| compound | space group | system | method | remark | result |
|---|---|---|---|---|---|
| bare (100) surface of TiN | - | ordered monolayer of C6H6O (R-OH → RO* + ½ H2, R = phenyl) | r2SCAN+rVV10 on rev-vdW-DF2 geometries | not checked against measurements; a small difference, which magnifies errors; at one density or more, a ring has leant over, and binds through its carbons | reaction energy per added molecule (on going from 3.20 to 3.74 per nm², negative if favourable) -0.4 eV |
| A-La2O3 | - | defect pair of hafnium at the lanthanum position and a lanthanum vacancy (Hf_{La}–V_{La}), charge +1, spin 1/2, about C1 symmetry, nucleus: La with 8 O at 2.29 to 2.95 Å, 2.79 Å from the atom with the most spin | PBEsol on HSE06 geometries | a lower, rearranged state exists | net spin on the atom (in its Voronoi cell) 0.002 electrons |
| Co-for-Ni substitution at the CSL interface of NiAl(110) and 3C-SiC(111) (Si-terminated) | - | A = 1.16 nm² per solute, coincidence lattice of 10:14 surface meshes, azimuthal rotation 10.9°, SiC strained by 1.4% and -0.6% | DFT (r2SCAN) | this method missed its lab check; an idealized interface, with no sites tried inside the SiC | Rice-Wang change in the work of separation per solute atom (negative if embrittling) (solute on the NiAl fracture surface) 0.25 eV; change in the work of separation per area (solute on the NiAl fracture surface) 0.03 J/m² |
| fluorine-on-oxygen substitutional defect in InGaZnO4 (amorphous, low density, 4.75 g/cm³) | - | in place of an O atom that had two Ga neighbors at 1.83 and 1.85 Å and one Zn neighbor at 1.90 Å | HSE06 (relaxed in HSE06) | a learned potential made the glass; not checked against measurements; one site in one model | Fermi level, counted upwards from the conduction band minimum, at which the ion takes two electrons and parts into a neutral O vacancy and a distant ion (charge +1) 0.42 eV |
| Al2O3-covered 4H-SiC(0001) | - | Al atom (bonded to 4 O at 1.80 to 1.98 Å and 1 Al at 2.71 Å; 1.5 Å from the defect's centre; 1.5 Å into the amorphous Al2O3 from the interface at the C face (000-1) of 4H-SiC) at an O vacancy (charge 0; 2.1 Å into the amorphous Al2O3 from the interface at the C face (000-1) of 4H-SiC) in a stack | r2SCAN ΔSCF on HSE06 geometries | atoms' shifts narrowly missed their lab check; one small model of the interface; the frozen core made Al's shifts 12% off in test molecules | core-level Al 2p binding-energy shift (relative to the mean line inside the amorphous Al2O3 without the defect) -1.34 eV |
| tetragonal Pt2Si | I4/mmm, tetragonal | isolated 1.22 nm thick (112) slab, number of atomic layers N = 6 | PBEsol on rescaled r2SCAN geometries | - | density of states at the Fermi level 0.285 states/(eV atom) |
| oxygen vacancy near the a-HfO2/a-SiO2 interface (model 2) | - | 2.6 Å into the amorphous HfO2 from interface 1, total charge 0, reaction: the O vacancy + H2 → 2 H on its cations | r2SCAN + transition-state theory with a kT/h prefactor | one path at one site in one model; not checked against measurements | log10 of the zero-point-corrected forward rate per second (at 125 °C) 5.8; log10 of the zero-point-corrected forward rate per second (at 400 °C) 9.0 |
| Al-doped antipolar orthorhombic Pbca ZrO2 with 12.5% Al on the cation sites and 3.12% charge-compensating O vacancies on the O sites | - | epitaxially strained to the (001) plane of the polar phase at -2% biaxial strain, in its own lowest-energy orientation, single Zr28Al4O62 SQS | r2SCAN+rVV10 | - | effective coordination number of Al 5.0; mean bond length of Al 1.896 Å; effective coordination number of Zr 6.6; mean bond length of Zr 2.138 Å; effective coordination number of O 3.2; mean bond length of O 2.098 Å |
| GaN(0001) with Cl:Ga(top) = 3:4 | - | ligand transfer Cl* + Hacac → acac* + HCl, which hands acac to a top Ga atom (originally bonded to 3 N and 2 Cl), 1.05 nm^2 surface supercell | r2SCAN+rVV10 | not checked against measurements; the polar slab has an unscreened field | adsorption energy before reaction (negative if bound) -0.45 eV |
| β-Si3N4(0001) (NH2: 6.0 nm⁻², NH: 6.0 nm⁻²) | - | band of the symmetric N-C stretch of CH3 bonded to N (one mode per cell) at the reacting site after the step N-Hf(NH2)(NMe2)2* + NH3 → N-Hf(NH2)2(NMe2)* + HNMe2 (earlier: Hf(NMe2)4 binds at N-H and loses NMe2 as HNMe2, then NH3 replaces the grafted group's NMe2 with NH2, releasing HNMe2), supercell cross-section 1.5 nm² | r2SCAN+rVV10 | not checked against measurements; the product may have lower forms | infrared intensity (per cell, field normal to the surface) 0.9 km/mol |
| α-cristobalite SiO2(101) with 4.9 single silanols per nm² | - | band of the Si-O stretch of OH bonded to Hf and Si (one mode per cell) at the reacting site before the step O-HfCl(OH)2* + H2O → O-Hf(OH)3* + HCl (earlier: HfCl4 binds at O-H and loses Cl as HCl, then H2O replaces the grafted group's Cl with OH, releasing HCl (twice)), 1.6 nm² cell | rev-vdW-DF2 | - | mean length of the stretching bonds 1.687 Å |
| *AlH(CH3)2Cl + *NiCl → *Al(CH3)2Cl + *NiHCl on Al-terminated NiAl(100) | - | - | harmonic transition-state theory on rev-vdW-DF2 | this method missed its lab check on barriers; a bond is so stretched that an adsorbate may be little more than its pieces; further bonds break past the saddle | log10 of the forward rate constant in s⁻¹ (200 °C, per site at unit coverages) 5.8; log10 of the forward rate constant in s⁻¹ (300 °C, per site at unit coverages) 7.3; log10 of the forward rate constant in s⁻¹ (400 °C, per site at unit coverages) 8.3 |
| F-decorated V_N near the interface between Al2O3 and Al0.25Ga0.75N(0001) | - | interface 1 (Al2O3 on Ga-polar Al0.25Ga0.75N(0001)), 4.0 Å into the Al0.25Ga0.75N | hybrid DFT (HSE06) | one site in one model | net spin moment (charge state +1) 1 μB; length of the F atom's shortest bond, to Al (charge state +1) 1.835 Å; intrinsic atomic orbital (IAO) charge of the F atom (charge state +1) -0.47 e; largest Hirshfeld spin of one atom, on Ga (charge state +1) 0.24 μB |
| reaction RuCp2* → Ru(cyclo[CCHCHCHCH])(Cp)* + H* on Ru(0001) precovered with 7.5 NH per nm² | - | cell cross-section 1.59 nm^2 | harmonic transition-state theory on rev-vdW-DF2 | this method missed its lab check on clean surfaces' barriers; the layer has a lower arrangement that the search missed; any barrier to entering the layer is left out; may be too fast, as any rise to the separated fragments isn't counted | log10 of the reaction probability per collision from the gas (300 °C, if the layer doesn't block it) -0.7 |
| Ti diffusion along the Σ11 (332)[1-10] symmetric tilt grain boundary in fcc Al | - | - | DFT (r2SCAN) | this method missed its lab check | segregation energy from its most stable site in bulk Al (negative if bound) -0.10 eV |
| 3C-SiC | - | defect pair of boron at the carbon position and nitrogen at the carbon position (B_{C}–N_{C}), 3C polytype, charge +1, spin 1/2, about Cs symmetry, nucleus: Si with 3 C at 1.87 to 1.90 Å and 1 B at 1.98 Å, 1.98 Å from the atom with the most spin, mean of 2 alike | hybrid DFT (HSE06) | the isotropic part lacks core polarization | principal ²⁹Si hyperfine value (smallest in size) -0.51 MHz; principal ²⁹Si hyperfine value (middle in size) -2.40 MHz; principal ²⁹Si hyperfine value (largest in size) -53.9 MHz |
| SiH2Cl2 adsorbate on Si(111) with a complete Si–OH termination layer | - | not dissociated, surface concentration 0.87E14 cm-2 | r2SCAN+rVV10 | an idealized termination | shortest hydrogen bond (O-H···Cl, from the surface's H to the acceptor) 2.36 Å; largest change in Si-Cl bond length on adsorption 0.050 Å; largest change in Si-H bond length on adsorption -0.009 Å |
| baddeleyite-type HfO2 | - | mercury at the hafnium position (Hg_{Hf}), defect charge -1, electron spin 1/2, point symmetry ~C1 | DD-PBE0 on HSE06 geometries | - | net spin on all the Hf atoms -0.01 electrons; net spin on all the Hg atoms 0.20 electrons; net spin on all the O atoms 0.82 electrons |
| tetragonal ordered Ga0.5Al0.5Sb | P-4m2, tetragonal | carbon at the antimony position (C_{Sb}), atomically ordered alloy | DD-RSH-CAM | - | distance from the C atom to its nearest neighbour, Al (charge -1) 2.03 Å; displacement of the C atom from the lattice site (charge -1) 0.04 Å |
| V_Al near the interfaces of SiO2 on polar-terminated Al0.25Ga0.75N | - | Al0.25Ga0.75N side of interface 1 (metal face (0001), against SiO2), 5.8 Å deep, coordinated by 4 N | hybrid DFT (HSE06) | one site in one model; this method missed its lab check | isotropic N-14 hyperfine coupling of the atom with the most spin (charge state -2) 39.4 MHz |
| adsorbate-free CoSi2(111) cut to expose an intact Si-Co-Si sandwich layer | - | surface Co atom (bonded to 7 Si, and to Br and Ti of the adsorbate; 0.3 Å below the adsorbate-free surface's top heavy atom) beside reacted TiBr4 (split into Br3Ti (on Co and Si) and Br (on Co and Si)), adsorbate coverage of 0.91 per nm² | RPBE ΔSCF on r2SCAN+rVV10 geometries | its lab check passed, but had no case like this; other products may be lower | core-level Co 2p3/2 binding-energy shift (relative to the substrate's own line) -0.12 eV |
| *SiH3N(C(CH3)(NCH(CH3)2))(CH(CH3)2) → *SiH2N(C(CH3)(NCH(CH3)2))(CH(CH3)2) + *H step on cobalt (0001) | - | - | optB88-vdW//rev-vdW-DF2 | not checked against measurements; a lower, chelated state may have been missed | reaction energy (each species adsorbed separately) -2.10 eV |
| ordered Hf0.5Zr0.5O2 | Pc, monoclinic | defect pair of lanthanum at the hafnium position and an oxygen vacancy (La_{Hf}–V_{O}), polar orthorhombic phase, Hf and Zr in alternate (001) planes, charge 0, spin 1/2, on the O site with 2 Hf and 1 Zr at a mean 2.11 Å, about C1 symmetry, nucleus: O with 2 Hf at 2.03 to 2.24 Å and 1 Zr at 2.15 Å, 4.02 Å from the atom with the most spin | hybrid DFT (HSE06) | - | net p spin on the atom (in its PAW sphere) 0.008 electrons |
| antimonselite (Sb2Se3) | - | interstitial sodium atom (Na_{i}), chemical potentials referenced to the elemental phases | r2SCAN+rVV10 with HSE06 band edges | a lower state may be missing; not checked against measurements | formation energy with Fermi level in mid gap -1.29 eV; most stable charge with Fermi level in mid gap 1 e |